Calculated properties

[DFT (PBEsol)] Zr diffusion along the Σ5 (210)[001] symmetric tilt grain boundary in fcc Al (remark: the same calculation in r2SCAN missed its lab check): Em of the substitutional Zr–Al vacancy pair along [001] = 0.93 eV, Em of the substitutional Zr–Al vacancy pair along [1-20] = 1.24 eV, Em^[001] (Zr interstitial/interstitialcy) = 1.13 eV